Computed values

When Cu2InLa2 in P4/mbm is calculated with r2SCAN, the field gradient Vzz (La) is 1.25 ×10²¹ V/m², the field gradient's asymmetry (La) is 0.44, the quadrupole coupling size (La) is 6.20 MHz, the highest NQR line (La) is 1.30 MHz, the field gradient Vzz (Cu) is 5.74 ×10²¹ V/m² and the field gradient's asymmetry (Cu) is 0.26.
We ran r2SCAN on Ag2Mg6Y in P4/mmm and found that its field gradient Vzz (Y) is 2.85 ×10²¹ V/m², its field gradient's asymmetry (Y) is 0.00, its field gradient Vzz (Ag) is -3.28 ×10²¹ V/m² and its field gradient's asymmetry (Ag) is 0.00.
We ran r2SCAN on Y2MgSi2 in P4/mbm and found that its field gradient Vzz (Si) is -2.67 ×10²¹ V/m² and its field gradient's asymmetry (Si) is 0.80.
We ran r2SCAN+U on Ag5Co3F12 in P-62m and found that its field gradient Vzz (Co) is -8.37 ×10²¹ V/m², its field gradient's asymmetry (Co) is 0.94, its quadrupole coupling size (Co) is 85.0 MHz and its highest NQR line (Co) is 16.5 MHz.
When GaGe3Sr2 in Cm is calculated with r2SCAN, the field gradient Vzz (Ga) is -0.92 ×10²¹ V/m², the field gradient's asymmetry (Ga) is 0.67, the quadrupole coupling size (Ga) is 3.81 MHz and the highest NQR line (Ga) is 2.04 MHz.
We ran r2SCAN on Ni2PtTa in Cmcm and found that its field gradient Vzz (Ta) is -12.3 ×10²¹ V/m², its field gradient's asymmetry (Ta) is 0.26, its quadrupole coupling size (Ta) is 945 MHz, its highest NQR line (Ta) is 201 MHz, its field gradient Vzz (Ni) is -3.76 ×10²¹ V/m² and its field gradient's asymmetry (Ni) is 0.74.
When CaCoOS in P6_3mc is calculated with r2SCAN, the field gradient Vzz (S) is -2.41 ×10²¹ V/m², the field gradient's asymmetry (S) is 0.17, the quadrupole coupling size (S) is 4.04 MHz and the highest NQR line (S) is 2.03 MHz.
We ran r2SCAN on F7LuZr in P2_1 and found that its field gradient Vzz (Lu) is 10.5 ×10²¹ V/m², its field gradient's asymmetry (Lu) is 0.35, its quadrupole coupling size (Lu) is 890 MHz, its highest NQR line (Lu) is 188 MHz, its field gradient Vzz (Zr) is -2.39 ×10²¹ V/m² and its field gradient's asymmetry (Zr) is 0.94.
When CrNa4O4 in P-1 is calculated with r2SCAN+U, the field gradient Vzz (Cr) is -1.00 ×10²¹ V/m², the field gradient's asymmetry (Cr) is 0.93, the quadrupole coupling size (Cr) is 3.62 MHz and the highest NQR line (Cr) is 2.05 MHz.
We ran r2SCAN+rVV10 on C18H20N2S2 in P-1 and found that its field gradient Vzz (N) is -9.33 ×10²¹ V/m², its field gradient's asymmetry (N) is 0.27, its quadrupole coupling size (N) is 4.61 MHz, its highest NQR line (N) is 3.77 MHz, its field gradient Vzz (S) is -22.7 ×10²¹ V/m² and its field gradient's asymmetry (S) is 0.80.
We ran r2SCAN on NbO2 in I4_1/amd and found that its field gradient Vzz (Nb) is 7.47 ×10²¹ V/m², its field gradient's asymmetry (Nb) is 0.00, its quadrupole coupling size (Nb) is 57.8 MHz, its highest NQR line (Nb) is 9.63 MHz, its field gradient Vzz (O) is 3.46 ×10²¹ V/m² and its field gradient's asymmetry (O) is 0.99.
When AuBaO6Se2 in C2/c is calculated with r2SCAN, the field gradient Vzz (Ba) is -8.39 ×10²¹ V/m², the field gradient's asymmetry (Ba) is 0.24, the quadrupole coupling size (Ba) is 47.9 MHz, the highest NQR line (Ba) is 24.2 MHz, the field gradient Vzz (Se) is -34.8 ×10²¹ V/m² and the field gradient's asymmetry (Se) is 0.14.